BaF6Ge (R-3) by r²SCAN => barium 5p occupation number per atom 6.0, VBM-referenced center of mass of the occupied Ba 5p partial DOS -8.37 eV, germanium 4s occupation number per atom 0.5, VBM-referenced center of mass of the occupied Ge 4s partial DOS -6.34 eV, germanium 4p occupation number per atom 0.7, VBM-referenced center of mass of the occupied Ge 4p partial DOS -3.67 eV
LaN2PaTe (I4mm) by r²SCAN => protactinium 5f occupation number per atom 1.6, VBM-referenced center of mass of the occupied Pa 5f partial DOS -1.80 eV, nitrogen 2p occupation number per atom 3.7, VBM-referenced center of mass of the occupied N 2p partial DOS -2.40 eV, tellurium 5s occupation number per atom 1.7, VBM-referenced center of mass of the occupied Te 5s partial DOS -10.25 eV
IrZnIn (Pmmm) by r²SCAN => iridium 5d occupation number per atom 8.3, mean energy of the filled iridium 5d states measured from the Fermi level -2.87 eV, zinc 3d occupation number per atom 10, mean energy of the filled zinc 3d states measured from the Fermi level -7.36 eV, indium 5s occupation number per atom 1.2, mean energy of the filled indium 5s states measured from the Fermi level -6.61 eV
As2ZnZr6 (P-62m) by r²SCAN => arsenic 4p occupation number per atom 3.8, mean energy of the filled arsenic 4p states measured from the Fermi level -3.70 eV
Bi3Tb4 (I-43d) by r2SCAN+rVV10 => terbium 5d occupation number per atom 2.2, mean energy of the filled terbium 5d states measured from the Fermi level -2.32 eV, bismuth 6s occupation number per atom 1.6, mean energy of the filled bismuth 6s states measured from the Fermi level -11.47 eV, bismuth 6p occupation number per atom 3.7, mean energy of the filled bismuth 6p states measured from the Fermi level -3.05 eV
O4Rb2SnSr (I-4) by r²SCAN => rubidium 4p occupation number per atom 6.0, VBM-referenced center of mass of the occupied Rb 4p partial DOS -9.41 eV, tin 5s occupation number per atom 0.7, VBM-referenced center of mass of the occupied Sn 5s partial DOS -4.69 eV, tin 5p occupation number per atom 1.0, VBM-referenced center of mass of the occupied Sn 5p partial DOS -2.05 eV
C16H14N2O2S (P-1) by r2SCAN+rVV10 => carbon 2p occupation number per atom 2.7, VBM-referenced center of mass of the occupied C 2p partial DOS -4.99 eV, hydrogen 1s occupation number per atom 0.7, VBM-referenced center of mass of the occupied H 1s partial DOS -5.22 eV, oxygen 2p occupation number per atom 4.4, VBM-referenced center of mass of the occupied O 2p partial DOS -4.25 eV
Ag2GeHgS4 (Pc) by r²SCAN => germanium 4p occupation number per atom 2.2, sulfur 3p occupation number per atom 4.8, VBM-referenced center of mass of the occupied S 3p partial DOS -2.99 eV